Task: estimate the DFT (PBEsol) result for ScCuCoGa in F-43m (lattice parameters set to ScIrCoGa values).
Answer: DOS near EF (about ±0.2 eV) 0.752 states/eV per atom, mean Fermi velocity ⟨vF⟩ 3.735 10⁵ m/s, maximum atom-resolved spin moment 0.089 μB, Drude ħω_p (rms average over x, y and z) 4.610 eV, (ρλ)_avg over directions 9.175 10⁻¹⁶ Ω m² and spin polarization around the Fermi energy -5.77 %

Task: estimate the OFR2 result for LiMgLaPd2 in I-4m2 (+1.6% axial strain along [100] at fixed cross-section).
Answer: DOS near EF (about ±0.2 eV) 0.484 states/eV per atom, E(ε) − E(0) 1.304 meV/atom and uniaxial stress (+ tensile, − compressive) 1.470 GPa

Task: estimate the DFT (PBEsol) result for YPd2Si2 in I4/mmm (on the lattice of ZrPd2Si2).
Answer: DOS near EF (about ±0.2 eV) 0.541 states/eV per atom

Q: What does HSEsol give for TiNb5Sb2 in P-4m2?
A: The DOS near EF (about ±0.2 eV) is 0.719 states/eV per atom.

Q: What does TPSS give for Ta3W2Ru in P4/mmm?
A: The DOS near EF (about ±0.2 eV) is 0.516 states/eV per atom.

Task: estimate the r2SCAN meta-GGA result for Si5C in Imm2 (at 4.5 GPa).
Answer: DOS near EF (about ±0.2 eV) 0.053 states/eV per atom

Task: estimate the HSEsol result for Nb2TiMo4 in R3m.
Answer: DOS near EF (about ±0.2 eV) 0.689 states/eV per atom

Q: What does LDA (VWN) give for Co2GaAl in Fm-3m?
A: The DOS near EF (about ±0.2 eV) is 0.603 states/eV per atom and the mean Fermi velocity ⟨vF⟩ is 2.832 10⁵ m/s.

Q: What does r2SCAN meta-GGA give for MoNi2Ru in P4/mmm?
A: The DOS near EF (about ±0.2 eV) is 1.518 states/eV per atom, the mean Fermi velocity ⟨vF⟩ is 2.676 10⁵ m/s, the Drude ħω_p (rms average over x, y and z) is 6.415 eV, the bare in-plane plasma frequency ωp,ab is 6.731 eV, the bare c-axis plasma frequency ωp,c is 5.733 eV and the (ρλ)_avg over directions is 5.107 10⁻¹⁶ Ω m².

Task: estimate the HSE06 hybrid DFT result for MgCu2Sn2 in C2/m.
Answer: DOS near EF (about ±0.2 eV) 0.259 states/eV per atom

Task: estimate the LAK result for VNb2 in P-3m1.
Answer: DOS near EF (about ±0.2 eV) 1.567 states/eV per atom

Q: What does r2SCAN meta-GGA give for Sc2ZrIn in P4/mmm?
A: The DOS near EF (about ±0.2 eV) is 0.862 states/eV per atom and the mean Fermi velocity ⟨vF⟩ is 3.212 10⁵ m/s.

Task: estimate the r2SCAN+D3(BJ) result for BaCu2Al in R-3m (+2.25% uniaxial strain along [0001], other dimensions held).
Answer: DOS near EF (about ±0.2 eV) 0.472 states/eV per atom and mean Fermi velocity ⟨vF⟩ 6.182 10⁵ m/s

Q: What does r2SCAN+SOC give for Sc2WC2 in C2/c?
A: The DOS near EF (about ±0.2 eV) is 0.428 states/eV per atom.

Task: estimate the DFT (PBEsol) result for Mo4W5 in P-3m1 (shear strain of +1.5% between the [1-100] and [0001] directions).
Answer: DOS near EF (about ±0.2 eV) 0.512 states/eV per atom, E(ε) − E(0) 1.754 meV/atom and shearing stress 2.389 GPa

Q: What does HSE06 hybrid DFT give for La2Rh4NiPdB2 in I4/mmm (-1.5% uniaxial strain along [001])?
A: The DOS near EF (about ±0.2 eV) is 0.111 states/eV per atom, the E(ε) − E(0) is 2.355 meV/atom and the uniaxial stress (+ tensile, − compressive) is -3.407 GPa.

Task: estimate the vdW-DF-C09 result for RuIr2CuAl4 in P4mm.
Answer: DOS near EF (about ±0.2 eV) 0.235 states/eV per atom

Task: estimate the r2SCAN+SOC result for CuAl6 in C2/m.
Answer: DOS near EF (about ±0.2 eV) 0.353 states/eV per atom

Q: What does TPSS give for Sc2Si in P-62m (lattice parameters set to Ti2Si values)?
A: The DOS near EF (about ±0.2 eV) is 1.112 states/eV per atom.

Q: What does DFT-LDA give for VWRhAg in Pmmm?
A: The DOS near EF (about ±0.2 eV) is 0.778 states/eV per atom and the mean Fermi velocity ⟨vF⟩ is 3.834 10⁵ m/s.

Task: estimate the GAM result for Pd5AgS in P4/mmm (lattice parameters set to Pd5AgSe values) (remark: doubtful).
Answer: DOS near EF (about ±0.2 eV) 0.593 states/eV per atom

Task: estimate the HSE06 hybrid DFT result for Ag2Fe2SeTe3 in C2 (remark: not the ground state).
Answer: DOS near EF (about ±0.2 eV) 0.395 states/eV per atom, spin polarization around the Fermi energy 38.08 % and maximum atom-resolved spin moment 3.729 μB

Task: estimate the HSE06 hybrid DFT result for YCuP in P-62m (on the lattice of YRuP).
Answer: DOS near EF (about ±0.2 eV) 0.701 states/eV per atom

Task: estimate the DFT (PBEsol) result for HfGaAl2 in P4/mmm.
Answer: DOS near EF (about ±0.2 eV) 0.446 states/eV per atom, Voigt–Reuss–Hill shear modulus 55.84 GPa, aggregate Young's modulus Y (VRH) 142.8 GPa, elastic constant C11 176.0 GPa, elastic constant C12 85.06 GPa and elastic constant C13 73.64 GPa

Q: What does DFT-LDA give for A15 V3Ga (biaxially strained by -3% in the (001) plane)?
A: The DOS near EF (about ±0.2 eV) is 1.328 states/eV per atom, the E(ε) − E(0) is 12.83 meV/atom and the half-trace of the in-plane stress tensor (compression negative) is -7.567 GPa.

Q: What does HSE06 hybrid DFT give for Zr3Co in Cmcm (shear strain of +1.5% between the [010] and [001] directions)?
A: The DOS near EF (about ±0.2 eV) is 0.878 states/eV per atom, the E(ε) − E(0) is 0.785 meV/atom and the shearing stress is 0.825 GPa.

Q: What does r2SCAN meta-GGA give for Ta4GeSn3 in Cm?
A: The DOS near EF (about ±0.2 eV) is 0.668 states/eV per atom.

Task: estimate the MS-B86bl result for Au2AgZn in P4/mmm (at 8 GPa).
Answer: DOS near EF (about ±0.2 eV) 0.260 states/eV per atom and mean Fermi velocity ⟨vF⟩ 12.08 10⁵ m/s

Task: estimate the r2SCAN meta-GGA result for Ga4NAs2P in P3m1.
Answer: DOS near EF (about ±0.2 eV) 0.056 states/eV per atom

Task: estimate the N12 result for Nb3W2Mo in P2/m.
Answer: DOS near EF (about ±0.2 eV) 0.642 states/eV per atom

Q: What does r2SCAN meta-GGA give for CoAsTe in Pmn21?
A: The DOS near EF (about ±0.2 eV) is 0.202 states/eV per atom and the (ρλ)_avg over directions is 67.10 10⁻¹⁶ Ω m².

Q: What does TASK give for SnCd4Se2Te3 in Cm (lattice parameters set to SnGe4Se2Te3 values)?
A: The DOS near EF (about ±0.2 eV) is 0.119 states/eV per atom.